Computed values

We ran rev-vdW-DF2 on WCl$_{6}$/Mo(110), clean surface (coverage 0.89 per nm², intact) (remark: at best metastable, as a reacted form is lower in r2SCAN+rVV10) and found that its closest bonding distance of adsorbate Cl to surface Mo is 2.48 Å. When atomic Cl adsorbed on Mo/N-terminated β-Mo2N(001) is calculated with rev-vdW-DF2, the shortest interfacial Cl–Mo bond, adsorbate Cl to surface Mo is 2.55 Å. When SiBrCl2 adsorbed on Mo/Si-terminated tetragonal MoSi2(110) is calculated with rev-vdW-DF2, the shortest interfacial Cl–Mo bond, adsorbate Cl to surface Mo is 2.64 Å, the shortest interfacial Si–Mo bond, adsorbate Si to surface Mo is 2.49 Å, the shortest Si-Si bond length at the adsorbate/surface interface is 2.74 Å, the shortest interfacial Br–Mo bond, adsorbate Br to surface Mo is 2.76 Å, the maximum Cl–Si bond distance in the adsorbate is 2.34 Å and the r(Si–Br) within the adsorbate is 2.59 Å. When Si$_{2}$Cl$_{6}$ on Si-terminated Mo$_{3}$Si(110) is calculated with rev-vdW-DF2, the shortest interfacial Cl–Mo bond, adsorbate Cl to surface Mo is 2.80 Å, the maximum Cl–Si bond distance in the adsorbate is 2.09 Å and the intramolecular Si–Si bond length of the adsorbed species is 2.35 Å.